[a calculation of the electrons' pair interaction (RPA screening on LDA's bands)] CsCl-type cobalt monoaluminide: dimensionless screened Coulomb repulsion μ = 0.25